Compound & Symmetry & System & Theory & Remark & Result \\
\hline
SiHBr$_{3}$(ads) → SiBr$_{3}$(ads) + H(ads) on clean Si-terminated ZrSi$_{2}$(021), axes c < a < b & - & - & harmonic transition-state theory on rev-vdW-DF2 & this method missed its lab check on barriers & log10 k$_{fwd}$ (s⁻¹) at 200 °C 11.6; log10 k$_{fwd}$ (s⁻¹) at 300 °C 11.8; log10 k$_{fwd}$ (s⁻¹) at 400 °C 11.8; 300 °C reverse rate constant per site at unit coverages, log10(k/s⁻¹) -0.1; log10 γ at 300 °C, γ = reaction probability per gas-surface collision -1.0 \\
HfO$_{2}$($\bar{1}$11) (monoclinic, hydroxylated, 2.3 terminal OH nm⁻² + 2.3 bridging OH nm⁻²) & - & C atom (in C6H17HfN3; bonded to 2 H, N and Hf) of the adsorbed product of the step O-Hf(NMe2)3* + O → O-Hf(NMe2)2(NMeCH2)* + OH (earlier: Hf(NMe2)4 binds at O-H and loses NMe2 as HNMe2), adsorbed at a surface density of 0.76 × 10¹⁴ per cm² & r2SCAN ΔSCF on r2SCAN+rVV10 geometries & not checked against measurements; the product may have lower forms; about the mean of a spin-split line & initial-state component of the C 1s core-level shift (CLS) with respect to C bonded to 3 H and N in the free Hf(NMe2)4 molecule, averaged over the 8 such atoms 0.70 eV \\
CH$_{2}$NH adsorbed on the Al-terminated Ni$_{2}$Al$_{3}$(10$\bar{1}$1) surface & - & - & detailed balance with unit sticking on rev-vdW-DF2 & this method missed its lab check on binding energies & log10 k$_{des}$ (s⁻¹) at 200 °C -9.5; log10 k$_{des}$ (s⁻¹) at 300 °C -4.7; log10 k$_{des}$ (s⁻¹) at 400 °C -1.4 \\
interstitial H near the nitrided SiO$_{2}$/4H-SiC(11$\bar{2}$0) interface & - & 4.9 Å into the amorphous SiO2 from interface 2, bonded to 1 O at charge +1, bonded to 1 Si at charge -1, Fermi level at the VBM of 4H-SiC, against H2 molecules & HISS & one site in one model; not checked against measurements & formation energy (q = +1) -0.60 eV; formation energy (q = 0) 2.34 eV \\
Si$_{3}$H$_{8}$* on Co/Si-terminated CoSi(100) precovered with 8.5 Cl*/nm² & - & supercell area of 1.17 nm² & rev-vdW-DF2 & the surface itself rearranges; it may split as it lands & longest intra-adsorbate Si-H bond length 1.50 angstrom; Si–Si bond length in the adsorbate 2.35 angstrom \\
Si2=N• dangling bond near the Si$_{3}$N$_{4}$/polar GaN interfaces & - & 2.7 Å into the amorphous Si3N4 from interface 1, the Ga face, (0001), of GaN against Si3N4, total charge 0, reaction: N• + H2 → N-H + H & HISS & one path at one site in one model; the bonds that change differ from those named; not checked against measurements & reaction energy at infinite separation of reactants and products -0.31 eV \\
Si(100)-(2×1):F with one F on each dimer atom & - & etch step (*O)(*Si)(*SiF)SiF + F(g) → (*O)(*SiF)SiF2 + *Si• (F• breaking the Si-Si back bond; O inserted in one of its back bonds), 1.18 nm² supercell & HSE06-D3(BJ)//r2SCAN+rVV10 & not checked against measurements; its electronic state is in doubt & ΔE from the separated reactants to the product -4.21 eV \\
ScN & Fm-3m & in tension along [110], other stresses relaxed & r²SCAN & past the first instability in r2SCAN & E$_{strain}$ at tensile strain ε = 37.5% 932.7 meV per atom \\
amorphous In-Zn oxide (In:Zn = 5:1) & - & O atom (neighbours In at 2.12 Å (which has 5 O), In at 2.17 Å (5 O), In at 2.22 Å (6 O)), defect-free, quenched sample 6, 1 eV broadening, energy scale calibrated to ZnO's measured peak & r2SCAN with a full core hole & not checked against measurements; a learned potential made the glass & absolute height of the 1st of 2 peaks in the oxygen K-edge absorption spectrum 1.24 Mb; O K-edge XAS peak cross-section (peak 2 of 2) 0.71 Mb \\
Mo atom inserted into amorphous CaMgSi$_{2}$O$_{6}$ & - & +1 charge state, Fermi level at the middle of the gap, averaged over supercells using the most stable site in each & DD-PBE0 on r2SCAN geometries & not checked against measurements; a learned potential made the glass & E$_{sol}$ (ref. free Mo atom) -3.32 eV \\
HfO$_{2}$:Sc (Pca2₁, 12.5% cation-site substitution, 3.12% of O sites vacant for charge balance) & - & (111)-oriented film at -2% epitaxial strain, biaxial, one Hf$_{28}$Sc$_{4}$O$_{62}$ special quasirandom structure, uniform switching through the t-phase & PBEsol & not checked against measurements; includes an atom's hop to another site; the tetragonal structure is distorted & energy barrier for polarization reversal 51.3 meV per formula unit; reaction energy of polarization switching, E$_{final}$ − E$_{initial}$, without dopant rearrangement 17.1 meV per formula unit; switched charge density along c divided by two (P$_{s}$) 52.6 μC cm⁻² \\
HfN & Fm-3m & Y on Hf's site & r²SCAN & - & Bader charge on Y 1.74 e; Y magnetic moment 0 Bohr magnetons; trace of the relaxation volume tensor 4.7 Å3; shortest Y-N interatomic distance 2.34 angstrom \\
clean (0001) face of Al$_{2}$O$_{3}$ in the alpha phase & - & C atom (bonded to 3 H and F) of intact adsorbed CH3F, adsorbed at a surface density of 0.73 × 10¹⁴ per cm² & r2SCAN on r2SCAN+rVV10 geometries & less sure, as electrons probably drifted into a level that the hole pulls down & Bader charge of C with the core hole (hole charge included) -0.60 e; change in adsorbate Bader electron population from the ground state to the core-hole state (overestimates electron transfer) 0.30 \\
amorphous indium gallium oxide with an atomic In:Ga ratio of 1:1 & - & O atom (bonded to 2 In and 1 Ga at 1.83 to 2.15 Å), quenched sample no. 8, free of defects & HSE06 on r2SCAN geometries & such values missed their lab check; a learned potential made the glass & electric quadrupole coupling constant C_Q of the O-17 nucleus 4.29 MHz \\
hexagonal La$_{2}$O$_{3}$ & P$\bar{3}$m1 & Bi dopant on a La site, μ$_{tot}$(q = 0) = 0 μB, μ$_{tot}$(q = -1) = 1 μB, q = 0 in a metastable atomic configuration & r²SCAN & one charge is never the lowest (negative U); such energies were too low in their lab check & vertical excitation energy from the defect level to the CBM, initial charge state -1 2.22 eV \\
a-SiO$_{2}$ at a surface coverage of 4.1 OH/nm² & - & reaction O-H* + O-Al(NMe2)2* → (O)2Al(NMe2)* + HNMe2 (later ligand exchange; following O-H* + Al(NMe2)3 → O-Al(NMe2)2* + HNMe2; the grafted Al is bonded to one O and one OH of the surface), cell area 1.45 nm² & r2SCAN+rVV10 & one patch of a glass that a learned potential made & zero-point correction to the activation barrier (from the start of the path) -0.08 eV \\